DFT results

Mo2VB2 (space group Cmmm) was studied in r²SCAN, where its modulus of the molybdenum nuclear quadrupole coupling e²Qq/h equals 0.821 MHz, its max. NQR freq. (Mo) equals 0.242 MHz, its principal EFG component V_zz at the B site equals 0.21 ×10²¹ V/m², its asymmetry parameter of the electric field gradient at B equals 0.20, its modulus of the boron nuclear quadrupole coupling e²Qq/h equals 0.206 MHz and its max. NQR freq. (B) equals 0.103 MHz.
Within r2SCAN+U, NiNaP3O9 (space group R3) is found to have a modulus of the nickel nuclear quadrupole coupling e²Qq/h of 0.446 MHz, a max. NQR freq. (Ni) of 0.223 MHz, a principal EFG component V_zz at the P site of -7.89 ×10²¹ V/m² and an asymmetry parameter of the electric field gradient at P of 0.54.
GaPt4La2Sb3 (space group P-4m2) was studied in r²SCAN, where its modulus of the gallium nuclear quadrupole coupling e²Qq/h equals 19.9 MHz and its max. NQR freq. (Ga) equals 9.93 MHz.
TlMgBa (space group P4/nmm) was studied in r²SCAN, where its modulus of the magnesium nuclear quadrupole coupling e²Qq/h equals 0.729 MHz, its max. NQR freq. (Mg) equals 0.219 MHz, its principal EFG component V_zz at the Tl site equals 7.16 ×10²¹ V/m² and its asymmetry parameter of the electric field gradient at Tl equals 0.00.
CsGeI3 (space group R3m) was studied in r2SCAN+rVV10, where its modulus of the germanium nuclear quadrupole coupling e²Qq/h equals 6.97 MHz, its max. NQR freq. (Ge) equals 1.16 MHz, its principal EFG component V_zz at the I site equals 46.9 ×10²¹ V/m², its asymmetry parameter of the electric field gradient at I equals 0.02, its modulus of the iodine nuclear quadrupole coupling e²Qq/h equals 781 MHz and its max. NQR freq. (I) equals 234 MHz.
NpUSbN2 (space group I4mm) was studied in r²SCAN, where its modulus of the nitrogen nuclear quadrupole coupling e²Qq/h equals 0.189 MHz and its max. NQR freq. (N) equals 0.152 MHz.
AlIn2Y6 (space group P-62m) was studied in r²SCAN, where its modulus of the aluminum nuclear quadrupole coupling e²Qq/h equals 1.93 MHz and its max. NQR freq. (Al) equals 0.579 MHz.
Within r²SCAN, Cu5GdBa2S6 (space group C2/m) is found to have a modulus of the gadolinium nuclear quadrupole coupling e²Qq/h of 85.9 MHz and a max. NQR freq. (Gd) of 44.4 MHz.
Zn3BaCs2F12 (space group R-3m) was studied in r²SCAN, where its modulus of the barium nuclear quadrupole coupling e²Qq/h equals 45.7 MHz, its max. NQR freq. (Ba) equals 22.8 MHz, its principal EFG component V_zz at the Zn site equals 2.26 ×10²¹ V/m², its asymmetry parameter of the electric field gradient at Zn equals 0.81, its modulus of the zinc nuclear quadrupole coupling e²Qq/h equals 6.68 MHz and its max. NQR freq. (Zn) equals 1.82 MHz.
V4TiZr (space group I-4m2) was studied in r²SCAN, where its modulus of the titanium nuclear quadrupole coupling e²Qq/h equals 14.7 MHz, its max. NQR freq. (Ti) equals 3.16 MHz, its principal EFG component V_zz at the V site equals -1.46 ×10²¹ V/m², its asymmetry parameter of the electric field gradient at V equals 0.95, its modulus of the vanadium nuclear quadrupole coupling e²Qq/h equals 1.84 MHz and its max. NQR freq. (V) equals 0.355 MHz.
In2AuHf (space group P4/mmm) was studied in r²SCAN, where its modulus of the indium nuclear quadrupole coupling e²Qq/h equals 295 MHz and its max. NQR freq. (In) equals 49.1 MHz.
Within r²SCAN, Zn3B7O13Cl boracite is found to have a modulus of the chlorine nuclear quadrupole coupling e²Qq/h of 5.11 MHz and a max. NQR freq. (Cl) of 2.56 MHz.
Hf2Zn2In (space group Cmmm) was studied in r²SCAN, where its modulus of the zinc nuclear quadrupole coupling e²Qq/h equals 8.16 MHz, its max. NQR freq. (Zn) equals 2.19 MHz, its principal EFG component V_zz at the In site equals 9.99 ×10²¹ V/m², its asymmetry parameter of the electric field gradient at In equals 0.82, its modulus of the indium nuclear quadrupole coupling e²Qq/h equals 186 MHz and its max. NQR freq. (In) equals 29.3 MHz.
Within r²SCAN, CaNiRhGe2 (space group I-4m2) is found to have a modulus of the germanium nuclear quadrupole coupling e²Qq/h of 24.2 MHz and a max. NQR freq. (Ge) of 3.83 MHz.
Within r²SCAN, Al3AuTa2 (space group P6_3/mmc) is found to have a modulus of the aluminum nuclear quadrupole coupling e²Qq/h of 0.500 MHz and a max. NQR freq. (Al) of 0.146 MHz.
Within r²SCAN, Sc3InAl2 (space group P4/mmm) is found to have a modulus of the aluminum nuclear quadrupole coupling e²Qq/h of 8.57 MHz and a max. NQR freq. (Al) of 2.57 MHz.
Within r²SCAN, AlInAu2Li4 (space group P-4m2) is found to have a modulus of the aluminum nuclear quadrupole coupling e²Qq/h of 1.21 MHz and a max. NQR freq. (Al) of 0.364 MHz.
CrSbS3 (space group P2_1/m) was studied in r2SCAN+rVV10, where its modulus of the antimony nuclear quadrupole coupling e²Qq/h equals 182 MHz and its max. NQR freq. (Sb) equals 53.4 MHz.
Bi3ZnBa (space group Pmn2_1) was studied in r2SCAN+rVV10, where its modulus of the zinc nuclear quadrupole coupling e²Qq/h equals 4.60 MHz and its max. NQR freq. (Zn) equals 1.38 MHz.
Within r²SCAN, Zn2Au3Ca (space group Cmcm) is found to have a modulus of the zinc nuclear quadrupole coupling e²Qq/h of 10.3 MHz and a max. NQR freq. (Zn) of 3.09 MHz.
Within r²SCAN, NiRuIr (space group Imm2) is found to have a modulus of the ruthenium nuclear quadrupole coupling e²Qq/h of 23.3 MHz and a max. NQR freq. (Ru) of 6.62 MHz.
Within r²SCAN, Al6GaPdBa2 (space group R-3m) is found to have a modulus of the palladium nuclear quadrupole coupling e²Qq/h of 5.15 MHz, a max. NQR freq. (Pd) of 1.53 MHz, a principal EFG component V_zz at the Ga site of -1.07 ×10²¹ V/m², an asymmetry parameter of the electric field gradient at Ga of 0.06, a modulus of the gallium nuclear quadrupole coupling e²Qq/h of 4.44 MHz and a max. NQR freq. (Ga) of 2.22 MHz.
Within r²SCAN, ZrPt5Al (space group P4/mmm) is found to have a modulus of the aluminum nuclear quadrupole coupling e²Qq/h of 0.689 MHz and a max. NQR freq. (Al) of 0.207 MHz.
LiAsTeO6 (space group P-31c) was studied in r²SCAN, where its modulus of the arsenic nuclear quadrupole coupling e²Qq/h equals 14.7 MHz, its max. NQR freq. (As) equals 7.36 MHz, its principal EFG component V_zz at the Te site equals 5.51 ×10²¹ V/m², its asymmetry parameter of the electric field gradient at Te equals 0.00, its principal EFG component V_zz at the O site equals -12.5 ×10²¹ V/m² and its asymmetry parameter of the electric field gradient at O equals 0.84.
Within r2SCAN+rVV10, Er2GeI2 (space group P-3m1) is found to have a modulus of the iodine nuclear quadrupole coupling e²Qq/h of 17.3 MHz and a max. NQR freq. (I) of 5.18 MHz.
Within r²SCAN, In2La (space group P6/mmm) is found to have a modulus of the indium nuclear quadrupole coupling e²Qq/h of 70.7 MHz and a max. NQR freq. (In) of 11.8 MHz.
Na2RbSbF6 (space group R3) was studied in r²SCAN, where its modulus of the antimony nuclear quadrupole coupling e²Qq/h equals 315 MHz and its max. NQR freq. (Sb) equals 94.5 MHz.
Within r²SCAN, Al2PdCr (space group P4/mmm) is found to have a modulus of the palladium nuclear quadrupole coupling e²Qq/h of 13.3 MHz, a max. NQR freq. (Pd) of 3.98 MHz, a principal EFG component V_zz at the Al site of 0.12 ×10²¹ V/m², an asymmetry parameter of the electric field gradient at Al of 0.00, a modulus of the aluminum nuclear quadrupole coupling e²Qq/h of 0.431 MHz and a max. NQR freq. (Al) of 0.129 MHz.
Within r²SCAN, NbIrAl2 (space group P4/mmm) is found to have a modulus of the aluminum nuclear quadrupole coupling e²Qq/h of 4.19 MHz and a max. NQR freq. (Al) of 1.26 MHz.
Within r²SCAN, InZnSr2O5 (space group Cmc2_1) is found to have a modulus of the indium nuclear quadrupole coupling e²Qq/h of 130 MHz and a max. NQR freq. (In) of 21.3 MHz.
Hf2N2S (space group Immm) was studied in r²SCAN, where its modulus of the nitrogen nuclear quadrupole coupling e²Qq/h equals 0.340 MHz, its max. NQR freq. (N) equals 0.318 MHz, its principal EFG component V_zz at the S site equals -3.83 ×10²¹ V/m², its asymmetry parameter of the electric field gradient at S equals 0.67, its modulus of the sulfur nuclear quadrupole coupling e²Qq/h equals 6.43 MHz and its max. NQR freq. (S) equals 3.45 MHz.
Within r²SCAN, InY2SrO (space group P4/mmm) is found to have a modulus of the oxygen nuclear quadrupole coupling e²Qq/h of 1.03 MHz and a max. NQR freq. (O) of 0.308 MHz.